Task: estimate the DFT-HSE06 result for a nearest-neighbor Al<sub>C</sub>–V<sub>C</sub> pair in diamond (carbon) (charge 0, spin 1/2, about Cs symmetry, nucleus: C with 3 C at 1.51 to 1.53 Å and 1 Al at 1.98 Å, 4.04 Å from the atom with the most spin).
Answer: ¹³C hyperfine tensor eigenvalue with the smallest absolute value 40.1 MHz, principal ¹³C hyperfine coupling constant of intermediate magnitude 42.4 MHz, ¹³C hyperfine tensor eigenvalue with the largest absolute value 93.2 MHz and part of the ¹³C hyperfine constant a<sub>iso</sub> due to core-electron spin polarization -19.1 MHz

Task: estimate the DFT-HSE06 result for the Be<sub>Si</sub> defect in 4H-silicon carbide (4H polytype, charge 0, spin 1, on the hexagonal site of Si, about Cs symmetry, nucleus: C with 4 Si at 1.89 to 1.91 Å, 3.01 Å from the atom with the most spin, mean of 2 alike).
Answer: ¹³C hyperfine tensor eigenvalue with the smallest absolute value 1.19 MHz, principal ¹³C hyperfine coupling constant of intermediate magnitude 1.40 MHz, ¹³C hyperfine tensor eigenvalue with the largest absolute value 12.0 MHz and part of the ¹³C hyperfine constant a<sub>iso</sub> due to core-electron spin polarization -4.02 MHz

Q: What does DFT-HSE06 give for a nearest-neighbor C<sub>O</sub>–Mg<sub>Hf</sub> pair in m-hafnium oxide (charge -1, spin 1/2, on the O site with 3 Hf at a mean 2.08 Å, about C1 symmetry, nucleus: C with 1 O at 1.39 Å, 2 Hf at 2.21 to 2.47 Å and 1 Mg at 2.34 Å, part of the defect and with the most spin) (remark: this charge is never the stable one)?
A: The ¹³C hyperfine tensor eigenvalue with the smallest absolute value is -1.27 MHz, the principal ¹³C hyperfine coupling constant of intermediate magnitude is 9.34 MHz, the ¹³C hyperfine tensor eigenvalue with the largest absolute value is 182 MHz and the part of the ¹³C hyperfine constant a<sub>iso</sub> due to core-electron spin polarization is -70.8 MHz.

Q: What does DFT-HSE06 give for a nearest-neighbor C<sub>Al</sub>–Zn<sub>Al</sub> pair in sapphire (alumina) (charge +1, spin 1/2, about C1 symmetry, nucleus: C with 3 O at 1.28 to 1.30 Å, part of the defect, 2.83 Å from the atom with the most spin)?
A: The ¹³C hyperfine tensor eigenvalue with the smallest absolute value is -0.83 MHz, the principal ¹³C hyperfine coupling constant of intermediate magnitude is -0.94 MHz, the ¹³C hyperfine tensor eigenvalue with the largest absolute value is 1.48 MHz and the part of the ¹³C hyperfine constant a<sub>iso</sub> due to core-electron spin polarization is 0.01 MHz.